Computed values

Task: estimate the LDA + Kubo-Greenwood on PBEsol geometries result for randomly placed Sc atoms on Al sites in cubic scandium trialuminide (space group Pm-3m, no. 221) (12.0 defects per 100 lattice sites, i.e. 16% of the Al sublattice, static lattice, directionally averaged) (remark: not checked against measurements).
Answer: residual resistivity 121 μΩ cm and residual resistivity per defect concentration 10 μΩ cm per % of sites

Q: What does transition-state theory on ωB97M-V//r2SCAN+rVV10 give for the reaction O-H* + MoO2Br2 → O-MoO2Br* + HBr at a full inhibitor layer of (dimethylamino)trimethylsilane (bound by SiMe3(NMe2) + H* → SiC3H9* + C2H7N; 2.8 per nm²), less one molecule per cell, on non-crystalline SiO2 with 4.1 surface OH groups per square nanometer (surface cell area 1.45 nm², p = 10 Pa) (remark: not checked against measurements; one patch of a glass that a learned potential made; the slab has a lower form; with estimated vibrations)?
A: The log10 of the net rate per site in s⁻¹, ignoring competing reactions (250 °C) is -3.3, the log10 of the net rate per site in s⁻¹, ignoring competing reactions (400 °C) is -2.7 and the log10 of the net rate per site in s⁻¹, ignoring competing reactions (550 °C) is -2.3.

Task: estimate the RPBE ΔSCF on r2SCAN+rVV10 geometries result for a surface Mo atom (bonded to 10 Mo, and to 2 C of the adsorbate; 0.1 Å above the adsorbate-free surface's top heavy atom) beside reacted PhSH (split into C6H5S (on Mo) and H (on Mo)) on bare (110)-oriented molybdenum surface (θ = 0.89 nm⁻²) (remark: its lab check passed, but had no case like this; other products may be lower).
Answer: core-level Mo 3d5/2 binding energy (from the Fermi level, calibrated to one measured line) 227.80 eV and core-level Mo 3d5/2 binding-energy shift (relative to the substrate's own line) -0.10 eV

Task: estimate the rev-vdW-DF2//r2SCAN+rVV10 result for the reaction Ru(tmm)(CO)3 → Ru(tmm)(CO)2* + CO (Ru(tmm)(CO)3 = tricarbonyl(trimethylenemethane)ruthenium) at a full inhibitor layer of acetylacetone (enol) (bound by Hacac + OH* → C5H7O2* + H2O; 3.6 per nm²) on non-crystalline Al2O3 with 7.2 surface OH groups per square nanometer (1.11 nm² of surface per supercell) (remark: not checked against measurements; a surface atom is drawn up, over an unknown barrier; one patch of a glass that a learned potential made; the slab has a lower form).
Answer: reaction energy (from the separated reactants to the adsorbed products) 1.75 eV and reaction energy (from the separated reactants to the separated products) 1.77 eV

Q: What does r2SCAN with semicore states give for an O atom (bonded to 2 In, 1 Ga and 1 Zn at 1.89 to 2.43 Å) in amorphous InGaZnO4 cooled from the melt at 3 K/ps (quenched sample no. 2, free of defects) (remark: such values missed their lab check; a learned potential made the glass)?
A: The quadrupole coupling C_Q of ¹⁷O is 2.79 MHz.

Q: What does r2SCAN-D4//ωB97X-D3(BJ) give for the gas-phase dissociative electron attachment e⁻ + ZnMe(nPr) → ZnMe + nPr⁻ (remark: not checked against measurements)?
A: The thermochemical threshold energy at 0 K is 2.89 eV.

Q: What does HSE06 ΔSCF on r2SCAN+rVV10 geometries give for a C atom (bonded to 3 H and N; one of 8 alike) of intact adsorbed Zr(NMe2)4 on amorphous HfO2 with 6.7 OH per nm² (coverage 0.84 per nm²) (remark: not checked against measurements; one small patch, and a learned potential made the glass; at best metastable, as a reacted form is lower; a bond of the surface opens)?
A: The core-level C 1s binding-energy shift (relative to C bonded to 3 H and N in gaseous Zr(NMe2)4) is -0.45 eV.

Q: What does r2SCAN+rVV10 give for bis(cyclopentadienyl)dimethylhafnium adsorbed on a full inhibitor layer of butanethiol (bound by BuSH → C4H9* + S* + ½ H2; 2.7 per nm²) on W (110), bare (1.48 nm² of surface per supercell)?
A: The shortest distance from the molecule's H to an inhibitor's H is 1.99 Å, the height of the precursor's Hf above the undisturbed layer's top heavy atom is 1.9 Å and the net Bader charge of the adsorbed molecule is 0.01 e.